Calculated properties

formula & symmetry & system & method & remark & isotropic hyperfine parameter a(¹¹¹Cd) [MHz] & anisotropic ¹¹¹Cd hyperfine coupling constant b (A∥ = a + 2b) [MHz] \\
\hline
GaN & - & complex of Ga-site Cd and Ga-site Mn, charge +1, spin 1, about Cs symmetry, nucleus: Cd with 4 N at 2.15 to 2.28 Å, part of the defect, 3.24 Å from the atom with the most spin & DD-PBE0 on HSE06 geometries & the isotropic part lacks core polarization & -24.8 & -1.73 \\
beta-Ga$_{2}$O$_{3}$ & C2/m & Ga-site Cd, charge 0, spin 1/2, on the Ga site with 6 O at a mean 2.00 Å, about C1 symmetry, nucleus: Cd with 6 O at 2.11 to 2.26 Å, part of the defect, 2.17 Å from the atom with the most spin & PBEsol on HSE06 geometries & the isotropic part lacks core polarization & 204 & -53.4 \\